Calculated properties

Formula	System	Functional	Remark	ε_vert(+2→+3) − E_VBM [eV]	E_C − E_t, vertical transition +2 → +3 [eV]
melt-quenched amorphous ZnSnO₃	Cᵢ defect, mean over sites	DFT-HSE06	this method missed its lab check; a learned potential made the glass; only 3 of 6 sites gave a value; often inside a band	-0.43	2.99